| crystal | system | method | sum of B atomic spin populations [electrons] | sum of N atomic spin populations [electrons] |
|---|---|---|---|---|
| c-boron nitride | point defect N_B, charge state +1, total spin 1/2, approximate point group C3v | PBEsol on HSE06 geometries | 0.07 | 0.93 |